Calculated properties

Crystal, System, Method, Remark, ⁶⁹Ga isotropic hyperfine coupling [MHz], Anisotropic part (A∥ − a_iso)/2 of the ⁶⁹Ga hyperfine interaction [MHz]
gallium mononitride, "titanium dopant on a gallium site, charge 0, spin 1/2, about Cs symmetry, nucleus: Ga with 4 N at 1.94 to 1.96 Å, 3.16 Å from the atom with the most spin, mean of 2 alike", HSE, the isotropic part lacks core polarization, 62.8, 1.95